{"formula": "V_O with added S near the a-SiO2/a-InGaZnO4 interface", "case": "z = 0.3 Å into amorphous SiO2, with z = 0 at interface 1", "xc": "r2SCAN", "remark": "one site in one model; not checked against measurements", "detachment energy of sulfur as a free atom, with the charge state staying at +1 [eV]": 3.18, "detachment energy of sulfur as a free atom, with the charge state staying at 0 [eV]": 4.37}
{"formula": "clean wurtzite ZnO(10-10)", "case": "ordered monolayer of the amine C8H19N (R-NH2 → RNH2*, R = octyl), coverage 2.98 molecules nm⁻², 1 per surface cell", "xc": "r2SCAN+rVV10 on rev-vdW-DF2 geometries", "remark": "this kind of calculation missed its lab check; such changes were mostly too negative", "work function change upon coating (vacuum level shift, no band bending) [eV]": -2.06}
{"formula": "C-doped monoclinic ZrO2 (P21/c) with C on 3.12% of anion sites and charge-compensating vacancies on 3.12% of O sites", "case": "Zr32C2O60 cell at its equilibrium lattice parameters", "xc": "r2SCAN+rVV10", "average Bader charge of Zr [e]": 2.64, "average Bader charge of O [e]": -1.34, "average Bader charge of C [e]": -1.91}
{"formula": "bare Ru(0001)", "case": "band of the symmetric N-H stretch of NH2 bonded to two Ru (one mode per cell) at the reacting site before the step NH2* → NH* + H* (earlier: NH2 is adsorbed alone), 1.0 nm² cell", "xc": "r2SCAN+rVV10", "remark": "such values missed their lab check in r2SCAN+rVV10", "harmonic frequency [cm⁻¹]": 3406, "anharmonic vibrational frequency in the Morse approximation [cm⁻¹]": 3237, "harmonic wavenumber ν̃ of the deuterated analogue (D instead of H) [cm⁻¹]": 2460}
{"formula": "non-crystalline InGaZnO4 with OH, rearranged, then with 6.9 fluorine per nm² replacing OH", "case": "recoil ejection of GaF from the surface, kick along the outward normal to the group GaF as a whole with ligands that it shared with its neighbours, which has 3 Ga-O, 1 Ga-F and 1 F-In bonds to the surface and whose Ga lies 1.70 Å below the highest atom, 1.16 nm² cell at 0 K, one trajectory after a recoil of 14.17 eV, the departing fragment being the kicked atoms with any ligands that hung on them, less any that have broken away", "xc": "r2SCAN molecular dynamics", "remark": "a learned potential made the glass", "maximum force holding the departing fragment back [eV/Å]": 6.64, "fragment rise at F_max [Å]": 0.61}
{"formula": "monoclinic ZrO2", "sg": "P21/c", "case": "Sr-vacancy pair (Sr_Zr–V_O), charge +1, spin 1/2, on the O site with 3 Zr at a mean 2.09 Å, about C1 symmetry, nucleus: Zr with 7 O at 2.03 to 2.26 Å, 2.17 Å from the atom with the most spin", "xc": "HSE06", "remark": "this charge is never the stable one; the isotropic part lacks core polarization", "Zr-91 spin-dipolar hyperfine constant A_dip (A∥ = A_iso + 2A_dip) [MHz]": -2.48}
{"formula": "HfB2", "sg": "P6/mmm", "case": "Li migration by the interstitial mechanism", "xc": "r2SCAN", "net Bader charge of the Li atom in the transition state [e]": 0.74, "magnetic moment of Li at the transition state [μ_B]": 0, "relaxation volume at the saddle point [Å^3]": 9.4, "minimum Li-Hf distance at the transition state [Å]": 1.90, "minimum Li-B distance at the transition state [Å]": 2.00}
{"formula": "ScF3(100) at its sixfold site", "case": "ligand transfer F* + HCl → Cl* + HF, which hands Cl to a top Sc atom (originally bonded to 6 F), 1.62 nm² cell", "xc": "ωB97M-V//r2SCAN+rVV10", "remark": "not checked against measurements", "reactant adsorption energy before reaction (negative means binding) [eV]": -0.41, "energy change of reaction, separated reactants to products after desorption [eV]": 0.15, "energy of the adsorbed products relative to the separated reactants, before desorption [eV]": -1.06, "energy of the desorbed gaseous product relative to its adsorbed state [eV]": 1.21, "ΔE (separated reactants → separated products, most stable surface structure found) [eV]": -0.02}
{"formula": "wurtzite GaN", "case": "Sc-N pair (Sc_Ga–N_i), charge +1, spin 1, about Cs symmetry, nucleus: Sc with 6 N at 2.03 to 2.64 Å, part of the defect, 2.12 Å from the atom with the most spin", "xc": "HSE06", "remark": "transition-metal guests' couplings missed their lab check", "a_iso(⁴⁵Sc) [MHz]": 20.0, "anisotropic hyperfine constant b of ⁴⁵Sc (A∥ = a + 2b) [MHz]": 3.13}
{"formula": "fluorine diffusing along a symmetric Σ3 (111)[1-10] tilt boundary in FCC iridium", "xc": "PBEsol", "remark": "the same calculation in r2SCAN missed its lab check", "Q along [1-10] (formation + migration) [eV]": 2.95, "Q along [11-2] (formation + migration) [eV]": 2.95, "activation energy in the easiest direction minus the bulk value [eV]": -0.32, "lowest grain-boundary diffusion activation energy relative to bulk, including the segregation energy [eV]": -0.60}
{"formula": "hexagonal Zn0.67Mg0.33O (layered, basal planes fixed flat) with 4.17% Li cation-site occupancy and a compensating O-site vacancy fraction of 2.08%", "case": "fully relaxed, single Zn30Mg16Li2O47 SQS", "xc": "HSE06 on r2SCAN+rVV10 geometries", "remark": "not checked against measurements", "energy relative to the wurtzite-type (B4) structure [meV per formula unit]": 50.5}
{"formula": "amorphous gallium zinc oxide with an atomic Ga:Zn ratio of 5:1", "case": "O atom (neighbours Ga at 1.83 Å (which has 4 O), Ga at 1.92 Å (4 O), Ga at 1.96 Å (5 O), Zn at 2.39 Å (5 O); 3.71 Å from the defect) at an O vacancy (charge +2; the missing O was bonded to 3 Ga; nearest metals Ga at 1.9 Å, Ga at 2.6 Å, Ga at 2.8 Å, Ga at 3.0 Å and Ga at 3.0 Å)", "xc": "r2SCAN with half a core hole", "remark": "such values missed their lab check; a learned potential made the glass; includes a lasting rearrangement of the glass", "O K-edge NEXAFS onset shift referenced to the same atom without the defect [eV]": 0.72, "shift in the center of gravity of the O K-edge absorption relative to the same atom without the defect [eV]": 0.28}
{"formula": "amorphous In-Ga-Zn oxide (In:Ga:Zn = 4:1:1)", "case": "O atom (bonded to 3 In and 1 Ga; 2.93 Å from the defect) at an O vacancy (charge +2; the missing O was bonded to 2 In and 1 Ga; nearest metals In at 2.3 Å, Ga at 2.6 Å, In at 2.8 Å, Zn at 3.0 Å and In at 3.8 Å)", "xc": "HSE06 on r2SCAN geometries", "remark": "such values missed their lab check; a learned potential made the glass", "oxygen-17 quadrupolar coupling C_Q [MHz]": 4.29}
{"formula": "C2H5 on RuAl(110) with mixed Al/Ru termination", "case": "surface cell area 1.01 nm²", "xc": "optB88-vdW//rev-vdW-DF2", "remark": "not checked against measurements; a forced packing, past saturation", "E_f per adsorbate at 9.9 nm⁻² (average, referenced to CH4(g) and H2(g)) [eV]": 2.01}
{"formula": "SiC", "sg": "F-43m", "case": "interstitial H at the C core of the 30° Shockley partial, Burgers vector 1/6⟨112⟩, line along ⟨110⟩, glide plane (111), core structure: glide set, with its core atoms paired along the line, one defect per 12.3 Å of line", "xc": "dielectric-dependent r2SCAN hybrid on r2SCAN geometries", "remark": "the same calculation in r2SCAN missed its lab check in Si; the core shifts or is rebuilt, so it depends on the defects' spacing", "segregation energy from the bulk (charge state +1) to the dislocation core (charge state 0), Fermi level at mid-gap, sign chosen so that positive means attraction [eV]": 2.34}
{"formula": "P_W substitutional defect in amorphous W2N", "case": "site average", "xc": "PBEsol on r2SCAN geometries", "remark": "not checked against measurements; a learned potential made the glass; some hops differ from the host atom's; sites were chosen for an easy hop of the host's atom", "binding energy of the solute–V_W pair at neighbouring sites (positive = bound) [eV]": 0.16}